## wurtzstannite copper zinc tin sulphide
r2SCAN meta-GGA results
remark: signs depend on the cell's orientation
piezoelectric coefficient d15: -4.0 pC/N
piezoelectric coefficient d24: -2.2 pC/N
piezoelectric coefficient d31: -1.2 pC/N
piezoelectric coefficient d32: -2.2 pC/N
piezoelectric coefficient d33: 2.8 pC/N

## V6O7F5 in P1
r2SCAN+U and HSE06 results
remark: signs depend on the cell's orientation
piezoelectric coefficient d21: -0.1 pC/N
piezoelectric coefficient d22: -0.3 pC/N
piezoelectric coefficient d23: 0.2 pC/N
piezoelectric coefficient d24: -0.8 pC/N
piezoelectric coefficient d25: 1.1 pC/N
piezoelectric coefficient d26: 0.2 pC/N

## samarium manganese aluminum sulfide (Sm3MnAlS7) in P63, No. 173
r2SCAN and HSE06 results
remark: signs depend on the cell's orientation
piezoelectric coefficient d14: -0.5 pC/N
piezoelectric coefficient d15: 1.0 pC/N
piezoelectric coefficient d31: 8.2 pC/N
piezoelectric coefficient d33: -25.5 pC/N

## CaMn2P4O14 in P1, No. 1
r2SCAN+U and HSE06 results
remark: signs depend on the cell's orientation
piezoelectric coefficient d11: -0.3 pC/N
piezoelectric coefficient d12: 1.1 pC/N
piezoelectric coefficient d13: 0.2 pC/N
piezoelectric coefficient d14: 2.2 pC/N
piezoelectric coefficient d15: 1.6 pC/N
piezoelectric coefficient d16: -3.2 pC/N